* alpha-cristobalite GeO2 (space group P41212), +1% uniaxial strain along [110]: LAK (remark: doubtful: the cell may not be fully relaxed) strain energy Es -1.032 meV per atom, σ_uniaxial (tensile > 0) 0.621 GPa
* Si11C (space group Pm), (001) plane strained biaxially by -0.5%: MACE-MPA-0 (machine-learned potential) strain energy Es 0.491 meV per atom, average of the two in-plane principal stresses (tension taken as positive) -0.859 GPa
* CdHgZn2Se4 (space group P3m1), +2% biaxial strain in the (11-20) plane: RPBE strain energy Es 4.755 meV per atom, average of the two in-plane principal stresses (tension taken as positive) 1.367 GPa
* Pt2AuAg (space group P2/m), [010], [001] shear strain component = +3.6%: EAM (force field) strain energy Es 3.316 meV per atom, σ_shear 1.887 GPa
* ordered Mg0.5Hg0.5S (space group R3m), (0001) plane strained biaxially by -3%: DFT (r2SCAN) strain energy Es 13.94 meV per atom, average of the two in-plane principal stresses (tension taken as positive) -3.048 GPa
* ordered MnS0.5Se0.5 (space group C222), [001], [100] shear strain component = +3.38%: SevenNet-l3i5 (machine-learned potential) (remark: doubtful) strain energy Es 1.175 meV per atom, σ_shear 0.469 GPa
* Mg3MnO4 (space group C2/m), [001] axis strained by +1.5%, remaining dimensions unchanged: rigid-ion Morse (force field) strain energy Es 1.892 meV per atom, σ_uniaxial (tensile > 0) 4.030 GPa
* ordered In1.5Ga0.5O3 (space group R3), +1.5% biaxial strain in (0001), no Poisson relaxation: DFT (PBEsol) strain energy Es 6.652 meV per atom, average of the two in-plane principal stresses (tension taken as positive) 6.462 GPa